{"formula": "MgCoGaO4", "sg": "Imma", "xc": "PBEsol", "median energy of the optical transitions [eV]": 4.736}